DFT results

Formula, System, Method, Remark, Result
aqueous cleavage of the Ge-S bond of Ge(OH)3-SGeH3 (a cluster model of sulfur-passivated germanium) by OH⁻, "explicit solvation by 3 further H2O, 1 mol dm⁻³ etchant, by an associative mechanism", ωB97M-V/SMD//B3LYP-D4, this method missed its lab check, "electronic energy of the reactant complex relative to the isolated reactants -86.0 kJ mol⁻¹; electronic energy of transition state 1 (germanium–oxygen bond formation) referenced to the infinitely separated reactants -45.7 kJ mol⁻¹; electronic energy of the adduct intermediate relative to the separated reactants -92.7 kJ mol⁻¹; ΔE(TS2, Ge–S cleavage) relative to separated reactants -78.7 kJ mol⁻¹; electronic energy ΔE of the product complex referenced to the free reactants -95.1 kJ mol⁻¹"
gas-phase DEA pathway of CrO2(NH2)2 with CrO2(NH2)⁻ as the ionic fragment and NH2 as the neutral fragment, -, PBE0-D3(BJ)//ωB97X-D3(BJ), not checked against measurements; the double hybrid and the other functionals disagree; a structure keeps a stray imaginary mode, thermochemical threshold Eth(0 K) 0.35 eV
the aqueous equilibrium [Sn(H2O)5]²⁺ + C2H4NO2⁻ ⇌ [Sn(C2H4NO2)(H2O)2]⁺ + 3 H2O, "ligand, in any protonation state: glycinate", DLPNO-CCSD(T)/CBS//B3LYP-D4 plus ωB97M-V/SMD solvation with no outer waters, the same calculation in ωB97M-V/SMD missed its lab check; the method's mean absolute error on like measurements is 9.5 log units, log10 of the stability constant at 25 °C 20.3
Se(SiMe3)2 adsorbed on bare Cu(111), "coverage 0.67 per nm², reacted: split into SeSiC3H9 (on Cu) and SiC3H9 (on Cu), 1 Se-Si bond opened", vdW-DF2, the same calculation in r2SCAN+rVV10 missed its lab check; other products may be lower, adsorption energy of the reacted state relative to the gas-phase molecule (negative if exothermic) -0.70 eV